First-principles data

compound & space group & system & method & result \\
\hline
SrBr$_{2}$ & Pnma, orthorhombic & (1 0 0) surface plane, thickness t = 17.3 Å & DFT (PBE) & average nearest-neighbor distance 3.107 Å; slab thickness between the outermost nuclei 14.63 Å; smallest interatomic separation 3.042 Å \\
AlCu & R-3m, rhombohedral & (11-20) surface plane, thickness t = 8.3 Å & DFT (PBEsol) & average nearest-neighbor distance 2.541 Å; slab thickness between the outermost nuclei 7.046 Å; smallest interatomic separation 2.452 Å \\
δ-NbNi$_{3}$ & - & (1 0 0) surface plane, thickness t = 4.2 Å & DFT (PBEsol) & average nearest-neighbor distance 2.425 Å; slab thickness between the outermost nuclei 2.078 Å; smallest interatomic separation 2.410 Å \\
fergusonite YNbO$_{4}$ & C2/c, monoclinic & (1 1 0) surface plane, thickness t = 9.6 Å & DFT (PBE) & average nearest-neighbor distance 1.942 Å; slab thickness between the outermost nuclei 8.718 Å; smallest interatomic separation 1.841 Å \\
V$_{2}$RhCoGe$_{2}$ & Pmn2$_{1}$, orthorhombic & (1 0 0) surface plane, thickness t = 7.4 Å & DFT (PBEsol) & average nearest-neighbor distance 2.320 Å; slab thickness between the outermost nuclei 6.571 Å; smallest interatomic separation 2.242 Å \\
r-BN & R3m & sheet, 1 layer & rev-vdW-DF2 & average nearest-neighbor distance 1.449 Å; thickness excluding van der Waals radii 0.000 Å; lattice parameter a 2.509 Å \\
LiSi$_{2}$N$_{3}$ & Cmc2$_{1}$, orthorhombic & (1 1 0) surface plane, thickness t = 13.7 Å & DFT (LDA) & average nearest-neighbor distance 1.741 Å; slab thickness between the outermost nuclei 12.30 Å; smallest interatomic separation 1.635 Å \\
As$_{2}$Se$_{3}$ & C2/m, monoclinic & ultrathin sheet, 3 layers thick & PBE+D3(BJ) & average nearest-neighbor distance 2.536 Å; thickness excluding van der Waals radii 19.02 Å; avg. interlayer spacing 6.612 Å \\